| formula | system | theory | remark | adiabatic ionization energy [eV] |
|---|---|---|---|---|
| gaseous RhOF2 | name: difluorooxorhodium | PBE0-D3(BJ)//ωB97X-D3(BJ) | not checked against measurements; a ground state's spin is unsure | 11.39 |
| gaseous C2HF5 | name: pentafluoroethane | ωB97M-V//ωB97X-D3(BJ) | - | 11.89 |
| gaseous NiCl2(SMe2) | name: dichloro(dimethyl sulfide)nickel | PBE0-D3(BJ)//ωB97X-D3(BJ) | not checked against measurements; a ground state's spin is unsure | 9.05 |
| gaseous RhClBr2 | name: dibromochlororhodium | r2SCAN-D4//ωB97X-D3(BJ) | not checked against measurements; a ground state's spin is unsure; the ion may have a lower form | 8.99 |